1. the reaction HCOOH* + F* → HCOO* + HF* on Ir(211) precovered with 12.8 F per nm², 1.09 nm² cell: rev-vdW-DF2 (remark: this method missed its lab check on clean surfaces' barriers; the layer rearranges into a higher form than its reference, and a lower one may exist; an adsorbed state may be short-lived) reverse barrier height, E<sub>b</sub>,rev, from products at infinite separation on the surface 0.83 eV